Within binary-encounter-Bethe (BEB) theory on Hartree-Fock orbitals with an ωB97M-V threshold, gaseous ZnCpMe (name: (cyclopentadienyl)(methyl)zinc) (remark: this method missed its lab check) is found to have a maximum total electron ionization cross section σ_max of 16.3 Å².